sapphire (aluminum oxide), Oᵢ, in its lowest form at each charge by HSE06 (remark: it may have changed its form; not checked against measurements) → (0/-2) charge transition level above the VBM at -2% biaxial strain in the (001) plane 4.405 eV
wurtzite ZnO in P63mc, Bi on Zn's site, in its lowest form at each charge by HSE06 (remark: a charge isn't stable at this strain; not checked against measurements) → (+3/+2) charge transition level above the VBM at -2% biaxial strain in the (001) plane -0.116 eV
β-gallium(III) oxide in C2/m, #12, nearest-neighbor Oᵢ–Ge(Ga) pair, in its lowest form at each charge by HSE06 (remark: its two charges lie on unlike sites or axes; it may have changed its form; not checked against measurements) → (+1/-1) charge transition level above the VBM at -2% biaxial strain in the (001) plane 2.630 eV
wurtzite AlN in P63mc, Pt on Al's site, in its lowest form at each charge by HSE06 (remark: a doubtful electronic state; it may have changed its form; not checked against measurements) → (0/-1) charge transition level above the VBM at -2% biaxial strain in the (001) plane 2.929 eV
beta-silicon nitride, nearest-neighbor Oᵢ–O(N) pair, in its lowest form at each charge by HSE06 (remark: its two charges lie on unlike sites or axes; a charge isn't stable at this strain; not checked against measurements) → (-1/-3) charge transition level above the VBM at -2% biaxial strain in the (001) plane 5.638 eV
monoclinic HfO2 in P21/c, W on Hf's site next to a vacancy of Hf, in its lowest form at each charge by HSE06 (remark: the supercell may bias an open shell's anisotropy; it may have changed its form; not checked against measurements) → (-2/-3) charge transition level above the VBM at -2% biaxial strain in the (001) plane 4.117 eV
hexagonal La2O3 in P-3m1, Cu on La's site, in its lowest form at each charge by HSE06 (remark: the supercell may bias an open shell's anisotropy; it may have changed its form; not checked against measurements) → (-1/-2) charge transition level above the VBM at -2% biaxial strain in the (001) plane 2.607 eV
IGZO in P2/m, #10, nearest-neighbor Zn(Ga)–Li(Zn) pair, with its cations ordered, in its lowest form at each charge by HSE06 (remark: the supercell may bias an open shell's anisotropy; its two charges lie on unlike sites or axes; it may have changed its form; not checked against measurements) → (+1/0) charge transition level above the VBM at -2% biaxial strain in the (001) plane 0.272 eV
HfSiO4 in I41/amd, Si on Hf's site, in its lowest form at each charge by HSE06 (remark: the supercell may bias an open shell's anisotropy; it may have changed its form; a charge isn't stable at this strain; not checked against measurements) → (0/-1) charge transition level above the VBM at -2% biaxial strain in the (001) plane 5.972 eV
4H-silicon carbide, S(Si), in its lowest form at each charge by HSE06 (remark: the same atoms are lower as another defect; it may have changed its form; a charge isn't stable at this strain; not checked against measurements) → (+1/0) charge transition level above the VBM at -2% biaxial strain in the (001) plane 2.141 eV